formula & system & functional & remark & result \\
\hline
gaseous Ga(NCO)3 & name: tris(isocyanato)gallium & G0W0@ωB97X-D3(BJ)//ωB97X-D3(BJ) & not checked against measurements & binding energy of the occupied level numbered 2 from the HOMO, degenerate sets counted once 12.0 eV; binding energy of the occupied level numbered 3 from the HOMO, degenerate sets counted once 12.4 eV; binding energy of the occupied level numbered 4 from the HOMO, degenerate sets counted once 16.2 eV; binding energy of the occupied level numbered 5 from the HOMO, degenerate sets counted once 16.4 eV; binding energy of the occupied level numbered 6 from the HOMO, degenerate sets counted once 17.0 eV; binding energy of the occupied level numbered 7 from the HOMO, degenerate sets counted once 17.7 eV \\
gaseous SnMe3(acac) & name: (acetylacetonato)trimethyltin & G0W0@ωB97X-D3(BJ)//ωB97X-D3(BJ) & not checked against measurements & binding energy of the occupied level numbered 2 from the HOMO, degenerate sets counted once 9.1 eV; binding energy of the occupied level numbered 3 from the HOMO, degenerate sets counted once 9.8 eV; binding energy of the occupied level numbered 4 from the HOMO, degenerate sets counted once 10.3 eV; binding energy of the occupied level numbered 5 from the HOMO, degenerate sets counted once 11.1 eV; binding energy of the occupied level numbered 6 from the HOMO, degenerate sets counted once 12.3 eV; binding energy of the occupied level numbered 7 from the HOMO, degenerate sets counted once 12.7 eV \\
gaseous MgH(NiPr2) & name: (diisopropylamido)hydridomagnesium & G0W0@ωB97X-D3(BJ)//ωB97X-D3(BJ) & not checked against measurements & binding energy of the occupied level numbered 2 from the HOMO, degenerate sets counted once 9.8 eV; binding energy of the occupied level numbered 3 from the HOMO, degenerate sets counted once 10.7 eV; binding energy of the occupied level numbered 4 from the HOMO, degenerate sets counted once 11.6 eV; binding energy of the occupied level numbered 5 from the HOMO, degenerate sets counted once 12.0 eV; binding energy of the occupied level numbered 6 from the HOMO, degenerate sets counted once 12.6 eV; binding energy of the occupied level numbered 7 from the HOMO, degenerate sets counted once 12.7 eV \\
gaseous SnH3(OiPr) & name: trihydrido(isopropoxo)tin & G0W0@ωB97X-D3(BJ)//ωB97X-D3(BJ) & not checked against measurements & binding energy of the occupied level numbered 2 from the HOMO, degenerate sets counted once 10.5 eV; binding energy of the occupied level numbered 3 from the HOMO, degenerate sets counted once 12.0 eV; binding energy of the occupied level numbered 4 from the HOMO, degenerate sets counted once 12.7 eV; binding energy of the occupied level numbered 5 from the HOMO, degenerate sets counted once 13.0 eV; binding energy of the occupied level numbered 6 from the HOMO, degenerate sets counted once 13.2 eV; binding energy of the occupied level numbered 7 from the HOMO, degenerate sets counted once 13.8 eV \\
gaseous InHMe2 & name: hydridodimethylindium & G0W0@ωB97X-D3(BJ)//ωB97X-D3(BJ) & not checked against measurements & binding energy of the occupied level numbered 2 from the HOMO, degenerate sets counted once 9.9 eV; binding energy of the occupied level numbered 3 from the HOMO, degenerate sets counted once 13.8 eV; binding energy of the occupied level numbered 4 from the HOMO, degenerate sets counted once 13.8 eV; binding energy of the occupied level numbered 5 from the HOMO, degenerate sets counted once 21.6 eV; binding energy of the occupied level numbered 6 from the HOMO, degenerate sets counted once 24.1 eV \\
gaseous GaF3(SMe2) & name: (dimethyl sulfide)trifluorogallium & G0W0@ωB97X-D3(BJ)//ωB97X-D3(BJ) & not checked against measurements & binding energy of the occupied level numbered 2 from the HOMO, degenerate sets counted once 13.1 eV; binding energy of the occupied level numbered 3 from the HOMO, degenerate sets counted once 13.6 eV; binding energy of the occupied level numbered 4 from the HOMO, degenerate sets counted once 13.7 eV; binding energy of the occupied level numbered 5 from the HOMO, degenerate sets counted once 14.4 eV; binding energy of the occupied level numbered 6 from the HOMO, degenerate sets counted once 14.5 eV; binding energy of the occupied level numbered 7 from the HOMO, degenerate sets counted once 14.9 eV \\
gaseous SnMe(NMe2)3 & name: tris(dimethylamido)(methyl)tin & G0W0@ωB97X-D3(BJ)//ωB97X-D3(BJ) & not checked against measurements & binding energy of the occupied level numbered 2 from the HOMO, degenerate sets counted once 8.0 eV; binding energy of the occupied level numbered 3 from the HOMO, degenerate sets counted once 8.7 eV; binding energy of the occupied level numbered 4 from the HOMO, degenerate sets counted once 10.7 eV; binding energy of the occupied level numbered 5 from the HOMO, degenerate sets counted once 11.1 eV; binding energy of the occupied level numbered 6 from the HOMO, degenerate sets counted once 11.3 eV; binding energy of the occupied level numbered 7 from the HOMO, degenerate sets counted once 12.8 eV \\
gaseous SnMe3Br & name: bromotrimethyltin & G0W0@ωB97X-D3(BJ)//ωB97X-D3(BJ) & not checked against measurements & binding energy of the occupied level numbered 2 from the HOMO, degenerate sets counted once 11.0 eV; binding energy of the occupied level numbered 3 from the HOMO, degenerate sets counted once 11.1 eV; binding energy of the occupied level numbered 4 from the HOMO, degenerate sets counted once 14.2 eV; binding energy of the occupied level numbered 5 from the HOMO, degenerate sets counted once 14.5 eV; binding energy of the occupied level numbered 6 from the HOMO, degenerate sets counted once 15.5 eV; binding energy of the occupied level numbered 7 from the HOMO, degenerate sets counted once 22.3 eV \\